Computed values

Formula & Space group & System & Method & Energy relative to the unstrained structure [meV per atom] & avg. in-plane stress (+ = tension) [GPa] \\
\hline
Al$_{3}$GaAsSb$_{3}$ & #156 & (10$\bar{1}$0)-plane biaxial strain: -1% & DFT-PBEsol & 1.997 & -1.142 \\